First-principles data

Compound  Space group  Case  Method  Largest host-atom relaxation distance [Å]
OsZrAs  P31m  point defect C_i^0, supercell of 27 atoms  r²SCAN  0.349
Al4Ga2N5P  P3m1  point defect N_i^0, supercell of 36 atoms  r²SCAN  0.945
La4GeP2Se  P2/m  point defect La_i^0, supercell of 32 atoms  r²SCAN  0.374
BeCdZn2S4  R3m  neutral Cu interstitial, 32-atom cell  r²SCAN  0.217
TiLaO3  P-1  point defect La_i^0, supercell of 30 atoms  r²SCAN  0.359
UAl3  Pm-3m  neutral H interstitial, 32-atom cell  PBEsol  0.064
Rh5IrS8  I-4m2  point defect C_i^0, supercell of 28 atoms  r²SCAN  0.434
AuSr6N  C2/m  point defect Vac_Sr^0 (9-fold site), supercell of 32 atoms  r²SCAN  0.437
Bi2InSr  P4/mmm  point defect O_i^0, supercell of 32 atoms  r²SCAN  0.561
ordered Cd0.75Zn0.25S  Pm  point defect S_i^0, supercell of 32 atoms  r²SCAN  1.043
AlRu4Ti5  P4/mmm  point defect H_i^0, supercell of 40 atoms  r²SCAN  0.045
Ir3Mn  I4/mmm  point defect N_i^0, supercell of 32 atoms  r²SCAN  0.129